First-principles data

rev-vdW-DF2 predicts that Al(N(CH3)2)2/Al3Ti(110) (Al-terminated) has a nearest surface Ti distance from adsorbate Al of 2.56 Å, a d_min(Al_ads-Al_surf) of 2.76 Å, a nearest surface Al distance from adsorbate N of 2.13 Å, an intra-adsorbate Al–N bond length of 1.95 Å and an intra-adsorbate C–N bond length of 1.48 Å. rev-vdW-DF2 predicts that Al(C2H5)I adsorbed at the Al-terminated γ-TiAl(110) surface (remark: some starts fell apart, so it may be short-lived) has a nearest surface Ti distance from adsorbate Al of 2.65 Å, a d_min(Al_ads-Al_surf) of 2.85 Å, a nearest surface Al distance from adsorbate I of 2.74 Å, an intra-adsorbate Al–C bond length of 2.00 Å, a r_max(C–H), adsorbate-internal bonds of 1.11 Å and a d_C–C of the adsorbed species of 1.53 Å.